Calculated properties

Ti2CN (space group Cmmm), (010) surface, 10.6 Å film; PBEsol; surface energy γ 1.66 J/m²
In3Ga2AlN6 (space group P3m1), Sn substituting for Ga (site 2 of 2), 1 in 6; r2SCAN; computed largest energy gap near the Fermi level 0.296 eV; computed gap between the highest occupied and lowest unoccupied levels 0.000 eV
WSSe (space group Cm), freestanding sheet, 2 ML; r2SCAN+D3(BJ); cleaving energy 0.47 J/m²
Nb6AsP5 (space group C2), neutral Nb vacancy (site 1 of 4), 36-atom cell, from the pure elements; r2SCAN (remark: doubtful: it includes the strain energy of another functional's geometry); formation enthalpy 4.70 eV
cubic tungstic oxide, neutral W self-interstitial, 32-site supercell; PBEsol (remark: doubtful); total magnetization of the cell 0.393 Bohr magnetons; max. atomic spin moment m_s 0.451 Bohr magnetons
GaAlAsSb (space group Pmm2), Se substituting for Sb, 12.5% Se; r2SCAN; computed largest energy gap near the Fermi level 0.430 eV; computed gap between the highest occupied and lowest unoccupied levels 0.000 eV
WZ indium(III) arsenide, (11-20) surface, t_film = 8.5 Å; LDA; surface energy γ 0.57 J/m² [experiment: InAs (F-43m): surface energy = 0.43 J/m² (single crystal, (110) face, indentation)]
copper chromium disulfide (space group R3m), neutral antisite Cu on the Cr sublattice, 28-atom supercell, referenced to the pure elements; PET-OMat-S (machine-learned potential); formation enthalpy 1.53 eV
Fe3CoB4 (space group Amm2); PBE; mean density of states in a window of roughly ±0.4 eV centred on E_F 0.702 states/eV per atom; DOS spin polarization near E_F -42.20 %; max. atomic spin moment m_s 1.170 Bohr magnetons
PtPd3Ni2Si3 (space group Amm2), (010) surface, t_film = 15.9 Å; PBEsol; mean density of states in a window of roughly ±0.2 eV centred on E_F 0.290 states/eV per atom
niobia (space group P2_1/m), freestanding sheet, 2 ML; optB88-vdW; computed minimum direct band gap 2.689 eV [experiment: bulk Nb2O5 (orthorhombic, Pbam): band gap = 3.5 eV]
alpha-NaFeO2-type potassium bismuth disulfide; SevenNet-l3i5+D3(BJ) (machine-learned potential); formation energy per atom -0.95 eV per atom